According to DFT (r2SCAN), the (100) face of cubic barium europium rhenium oxide (Ba2EuReO6) (Fm-3m, no. 225) (EuReO4 termination above O) has a work function of 2.60 eV.

At the hybrid DFT (HSE06) level, Sb on Si's site in BaRh2Si9 (C2/c) (site 4e at 0 0.75 0.25) (remark: further charges may be stable) shows a transition level above valence band (+1/0) of 0.34 eV and a transition level below conduction band (+1/0) of 0.00 eV.

At the hybrid DFT (HSE06) level, As incorporated on the Si sublattice in 3C-SiC (F-43m, no. 216) (remark: further charges may be stable) shows a transition level below conduction band (+1/0) of 0.04 eV. In experiments on SiC (4H, P63mc), the defect level below the conduction band is 67 meV (for As, donor, hexagonal site, Hall effect).

According to hybrid DFT (HSE06), Li on Ca's site in CaWO4 (I41/a) (remark: further charges may be stable) has a transition level above valence band (0/-1) of 0.67 eV and a transition level below conduction band (0/-1) of 5.02 eV.

At the r2SCAN with HSE06 band edges level, orthorhombic barium hafnium fluoride (BaHfF6) (Cmme, no. 67) (remark: only lower bounds) shows a n type limit below conduction band of 1.93 eV.

At the r2SCAN+rVV10 level, the neutral Se vacancy in rhombohedral SbSiSe3 (R-3, no. 148) (μ_Se at the Se-rich limit) shows a unrelaxed formation energy of 2.52 eV and a change of net moment of 0.0 μB.

According to hybrid DFT (HSE06), the O vacancy in alpha-La2W2O9 (Wyck. 2i, x/a = 0.18, y/b = 0.53, z/c = 0.9) (remark: further charges may be stable) has a transition level above valence band (+2/+1) of 3.72 eV, a transition level below conduction band (+2/+1) of 0.77 eV, a transition level above valence band (+1/0) of 4.36 eV and a transition level below conduction band (+1/0) of 0.13 eV.

At the DFT (r2SCAN) level, the (111) face of cubic intermetallic TiFe4Sn (F-43m, no. 216) (half a plane of Sn termination above Fe) shows a work function of 4.17 eV.

At the r2SCAN+rVV10 with HSE06 band edges level, As incorporated on the S sublattice in monoclinic InSiS3 (C2/m, no. 12) (Wyckoff position 4i (0.43, 0, 0.74), at the chemical potential limit that most favours the defect) shows a formation energy with Fermi level at valence band top (charge +3) of 0.38 eV, a formation energy with Fermi level at valence band top (charge +2) of 0.76 eV, a formation energy with Fermi level at valence band top (charge +1) of 0.61 eV, a formation energy with Fermi level at valence band top (charge 0) of 1.31 eV and a formation energy with Fermi level at valence band top (charge -1) of 2.18 eV.

At the hybrid DFT (HSE06) level, the (111) face of orthorhombic chromium oxide (CrO) (Cccm, no. 66) (O termination above 2 Cr, from the bulk band edges) shows an ionization potential of 5.44 eV.

According to r2SCAN with HSE06 band edges, interstitial Be in ZnBe2S3 (Fdd2) has an emission width at 300 K (hole capture at charge +1) of 0.62 eV.

At the DFT (r2SCAN) level, the (011) face of orthorhombic yttrium iridium platinum silicide (Y2IrPtSi4) (Amm2, no. 38) (half a plane of Y termination above Si and Pt) shows a work function of 4.17 eV.

According to hybrid DFT (HSE06), N on O's site next to a vacancy of O in rutile GeO2 (P42/mnm) has a binding energy (positive if they attract) (N_O(0) + v_O(+2) → N_O–v_O(+2)) of 0.44 eV, a binding energy (positive if they attract) (N_O(-1) + v_O(+2) → N_O–v_O(+1)) of 1.42 eV and a binding energy (positive if they attract) (N_O(-1) + v_O(0) → N_O–v_O(-1)) of 0.38 eV.

At the DFT (r2SCAN) level, the (110) face of cubic Laves phase GdIr2 (half a plane of Ir termination above GdIr) shows a moment within spheres of topmost atoms (Gd) of 7.07 μB.

At the r2SCAN+rVV10 level, the (100) face of cubic indium aluminum arsenide (In3AlAs4) (P-43m, no. 215) (half a plane of In termination above 2 As, from the bulk band edges) shows an electron affinity of 4.15 eV.

At the r2SCAN with HSE06 band edges level, the O vacancy in monoclinic InTa(PO4)2(SO4) (Cc, no. 9) (lattice site 4a (0.44 0.45 0.36), growth environment most favourable for its incorporation) (remark: further charges may be stable) shows a formation energy with Fermi level in mid gap of 1.34 eV.